When the reaction of adsorbed hfac with adsorbed H2O2 to give adsorbed Hhfac and adsorbed OOH on Ir(111) (Hhfac: hexafluoroacetylacetone (enol), hfac: hexafluoroacetylacetonate) is calculated with optB88-vdW//rev-vdW-DF2 (remark: not checked against measurements), the energy of reaction with all species adsorbed separately is -0.08 eV.

When the C interstitial in zinc-blende SiGe (F-43m) (an ordered alloy, net spin 0 μB at charge 0 and 1 μB at charge -1) is calculated with HSE06 hybrid DFT, the mass-weighted lattice relaxation ΔQ between the 0 and -1 charge states is 2.42 amu^½ Å and the largest shift in atomic position between the relaxed 0 and -1 charge states is 0.26 Å.

When the ligand transfer F* + BCl3 → Cl* + BFCl2, which hands Cl to a top Al atom (originally bonded to 3 O and 3 F; already with 1 Cl in place of as many F) on fluorinated α-Al2O3(0001), θ(F) = 15.3 nm⁻² (1.37 nm² cell) is calculated with HSE06-D3(BJ)//r²SCAN+rVV10 (remark: not checked against measurements; a surface atom is also pulled from its site; the product has a lower form), the reaction energy at infinite separation of both reactants and products is 2.01 eV and the energy of the desorbed gaseous product relative to its adsorbed state is 0.20 eV.

We ran r²SCAN+rVV10 on an O atom (in C6H19AlHfN3O2; bonded to H and Al; accepting an H bond from O) of the adsorbed product of the step Al-O-H* + Hf(NMe2)4 → Al-O-Hf(NMe2)3* + HNMe2 (earlier: AlMe3 monomer binds at O-H and loses Me as CH4, then H2O replaces the grafted group's Me with OH, releasing CH4 (twice)) on (101)-oriented α-cristobalite SiO2 with a single-silanol surface concentration of 4.9 × 10¹⁴ cm⁻² (coverage 0.61 per nm²) (remark: the product may have lower forms) and found that its O-H bond distance is 0.96 Å, its O-Al bond distance is 1.73 Å, its d(H···A) of the H-bond accepted from O is 1.68 Å and its vertical position with respect to the top non-H surface atom prior to adsorption is 1.2 Å.

We ran harmonic transition-state theory on rev-vdW-DF2 on Rh(CH3)Cl2* → RhCl2* + CH3* on Rh(111) (remark: this method missed its lab check on barriers) and found that its log10(kf/s⁻¹) at 200 °C is 9.2, its log10(kf/s⁻¹) at 300 °C is 9.7, its log10(kf/s⁻¹) at 400 °C is 10.0 and its log10 of the reverse reaction rate per site in s⁻¹ at unit coverages and 300 °C is 8.2.

We ran r2SCAN meta-GGA on interstitial O at the metastable form of the coincidence interface of Al-terminated θ-CuAl2(001) with Ta-terminated WC-type TaN(0001) (one solute atom per 1.08 nm², matched at 3:15 surface cells, rotated by 15°, TaN strained by 0.1% and -3.7%) (remark: this method missed its lab check; an idealized interface, with no sites tried inside the TaN; the clean interface may be only metastable; the host has moments that may be an artifact; the conductor would break within itself first; the fracture surfaces are metastable) and found that its solute-induced change in the work of separation per solute atom in the Rice-Wang model, solute on the CuAl2 side after fracture (negative = embrittling) is -0.24 eV and its shift in the work of separation per unit interface area due to segregation, for cleavage leaving the solute on CuAl2 is -0.04 J m-2.

When an ordered monolayer of the phosphonic acid C2H7O3P (R-PO(OH)2 → RPO3H* + ½ H2, R = ethyl) on bare W(110) (3.54 molecules per nm², 1 per cell) is calculated with rev-vdW-DF2, the average number of molecule–surface bonds is 2 per molecule and the mean d(O_mol–W_surf) is 2.14 Å.

When a pair made of Mg on the Zr site and C on the O site in m-zirconium dioxide (charge +2, at a 3-fold site of O, C1 symmetry) is calculated with RPBE at r²SCAN's lattice, the average C–O bond length over 2 bonds to the defect C is 1.331 Å.